Computed values

Task: estimate the r2SCAN meta-GGA result for K3Mo2O6F3 (P6_3/mmc).
Answer: fluorine 2p occupation number per atom 5.6 and mean energy of the filled fluorine 2p states measured from the valence band edge -3.36 eV

Q: What does r2SCAN meta-GGA give for RbK2TcO4 (I-42m)?
A: The oxygen 2p occupation number per atom is 4.9 and the mean energy of the filled oxygen 2p states measured from the valence band edge is -4.01 eV.

Q: What does r2SCAN+rVV10 give for VTe4Br (C2/c)?
A: The bromine 4p occupation number per atom is 5.5 and the mean energy of the filled bromine 4p states measured from the valence band edge is -2.39 eV.

Q: What does r2SCAN meta-GGA give for K2Cu(CO3)(PO4) (P-1)?
A: The phosphorus 3p occupation number per atom is 1.1, the mean energy of the filled phosphorus 3p states measured from the valence band edge is -4.58 eV, the oxygen 2p occupation number per atom is 4.9 and the mean energy of the filled oxygen 2p states measured from the valence band edge is -3.19 eV.

Q: What does r2SCAN+rVV10 give for Ba2Pd4PtBi3 (P-4m2)?
A: The barium 5p occupation number per atom is 6.0, the mean energy of the filled barium 5p states measured from the Fermi level is -13.44 eV, the palladium 4d occupation number per atom is 9.4, the mean energy of the filled palladium 4d states measured from the Fermi level is -2.92 eV, the platinum 5d occupation number per atom is 9.3 and the mean energy of the filled platinum 5d states measured from the Fermi level is -2.13 eV.

Q: What does r2SCAN meta-GGA give for CuPdS2 (Pmna)?
A: The copper 3d occupation number per atom is 9.5, the mean energy of the filled copper 3d states measured from the Fermi level is -3.00 eV, the palladium 4d occupation number per atom is 8.9, the mean energy of the filled palladium 4d states measured from the Fermi level is -3.01 eV, the sulfur 3p occupation number per atom is 4.6 and the mean energy of the filled sulfur 3p states measured from the Fermi level is -4.08 eV.

Q: What does r2SCAN meta-GGA give for ordered Mg0.5Zn0.5Pd2 (C2/m)?
A: The palladium 4d occupation number per atom is 9.5, the mean energy of the filled palladium 4d states measured from the Fermi level is -2.62 eV, the zinc 3d occupation number per atom is 10 and the mean energy of the filled zinc 3d states measured from the Fermi level is -7.12 eV.

Task: estimate the r2SCAN meta-GGA result for ScZr2GaC (P4/mmm).
Answer: scandium 3d occupation number per atom 1.8, mean energy of the filled scandium 3d states measured from the Fermi level -2.25 eV, zirconium 4d occupation number per atom 2.9, mean energy of the filled zirconium 4d states measured from the Fermi level -2.41 eV, gallium 4s occupation number per atom 1.2 and mean energy of the filled gallium 4s states measured from the Fermi level -6.71 eV

Task: estimate the r2SCAN meta-GGA result for TiRuGa (I4mm).
Answer: titanium 3d occupation number per atom 2.8, mean energy of the filled titanium 3d states measured from the Fermi level -2.31 eV, ruthenium 4d occupation number per atom 7.4, mean energy of the filled ruthenium 4d states measured from the Fermi level -2.89 eV, gallium 4s occupation number per atom 1.1 and mean energy of the filled gallium 4s states measured from the Fermi level -7.55 eV

Task: estimate the r2SCAN meta-GGA result for Hf2FeCoPt2Al2 (P-4m2).
Answer: platinum 5d occupation number per atom 8.8, mean energy of the filled platinum 5d states measured from the Fermi level -4.68 eV, aluminum 3p occupation number per atom 2.5 and mean energy of the filled aluminum 3p states measured from the Fermi level -3.81 eV

Q: What does r2SCAN+rVV10 give for CsRb4NaBi2 (P-6m2)?
A: The bismuth 6p occupation number per atom is 4.6 and the mean energy of the filled bismuth 6p states measured from the Fermi level is -0.71 eV.

Q: What does r2SCAN meta-GGA give for YbCr4Al8 (I4/mmm)?
A: The aluminum 3p occupation number per atom is 2.2 and the mean energy of the filled aluminum 3p states measured from the Fermi level is -3.49 eV.

Q: What does r2SCAN+U+rVV10 give for RbAgMn2Br8 (P-3)?
A: The rubidium 4p occupation number per atom is 6.0, the mean energy of the filled rubidium 4p states measured from the Fermi level is -9.62 eV, the silver 4d occupation number per atom is 9.6, the mean energy of the filled silver 4d states measured from the Fermi level is -3.88 eV, the manganese 3d occupation number per atom is 5.2 and the mean energy of the filled manganese 3d states measured from the Fermi level is -3.30 eV.

Task: estimate the r2SCAN meta-GGA result for CsSi3O6(OH) (P212121).
Answer: oxygen 2p occupation number per atom 5.2 and mean energy of the filled oxygen 2p states measured from the valence band edge -2.95 eV

Q: What does r2SCAN meta-GGA give for Y5RuAu4 (P4/mmm)?
A: The yttrium 4d occupation number per atom is 2.1, the mean energy of the filled yttrium 4d states measured from the Fermi level is -2.48 eV, the ruthenium 4d occupation number per atom is 7.5, the mean energy of the filled ruthenium 4d states measured from the Fermi level is -1.74 eV, the gold 5d occupation number per atom is 9.6 and the mean energy of the filled gold 5d states measured from the Fermi level is -5.08 eV.

Task: estimate the r2SCAN+rVV10 result for RbAgNbBr6 (P-31c).
Answer: rubidium 4p occupation number per atom 6.0, mean energy of the filled rubidium 4p states measured from the valence band edge -10.90 eV, silver 4d occupation number per atom 9.9, mean energy of the filled silver 4d states measured from the valence band edge -2.79 eV, niobium 4d occupation number per atom 3.6 and bromine 4p occupation number per atom 5.4

Q: What does r2SCAN meta-GGA give for Ta2V3Mo3 (Immm)?
A: The tantalum 5d occupation number per atom is 4.1, the mean energy of the filled tantalum 5d states measured from the Fermi level is -1.96 eV, the vanadium 3d occupation number per atom is 3.9, the mean energy of the filled vanadium 3d states measured from the Fermi level is -1.53 eV, the molybdenum 4d occupation number per atom is 5.4 and the mean energy of the filled molybdenum 4d states measured from the Fermi level is -2.08 eV.

Task: estimate the r2SCAN meta-GGA result for La2Ir4InSn3 (P-4m2).
Answer: tin 5p occupation number per atom 2.6 and mean energy of the filled tin 5p states measured from the Fermi level -3.50 eV

Task: estimate the r2SCAN meta-GGA result for Sr3Zn2Al7 (R-3m).
Answer: zinc 3d occupation number per atom 9.9, mean energy of the filled zinc 3d states measured from the Fermi level -7.86 eV, aluminum 3p occupation number per atom 2.6 and mean energy of the filled aluminum 3p states measured from the Fermi level -2.85 eV

Task: estimate the r2SCAN meta-GGA result for Ba3Zn4Ge4 (Immm).
Answer: germanium 4p occupation number per atom 4.0 and mean energy of the filled germanium 4p states measured from the Fermi level -2.28 eV

Q: What does r2SCAN+rVV10 give for CsAgCu2Br4 (I222)?
A: The cesium 5p occupation number per atom is 6.0, the mean energy of the filled cesium 5p states measured from the valence band edge is -7.91 eV, the silver 4d occupation number per atom is 9.9, the mean energy of the filled silver 4d states measured from the valence band edge is -2.85 eV, the copper 3d occupation number per atom is 9.8 and the mean energy of the filled copper 3d states measured from the valence band edge is -1.21 eV.

Q: What does r2SCAN meta-GGA give for LaErS3 (Pnma)?
A: The lanthanum 5d occupation number per atom is 1.7, the lanthanum 4f occupation number per atom is 0.2, the mean energy of the filled lanthanum 4f states measured from the valence band edge is -1.61 eV, the erbium 5d occupation number per atom is 1.8, the sulfur 3p occupation number per atom is 4.7 and the mean energy of the filled sulfur 3p states measured from the valence band edge is -2.06 eV.

Task: estimate the r2SCAN+rVV10 result for Tl4As (P4/nbm).
Answer: arsenic 4p occupation number per atom 3.5 and mean energy of the filled arsenic 4p states measured from the Fermi level -2.64 eV

Task: estimate the r2SCAN meta-GGA result for Sc2Rh3In2 (R-3m).
Answer: indium 5p occupation number per atom 2.1 and mean energy of the filled indium 5p states measured from the Fermi level -2.97 eV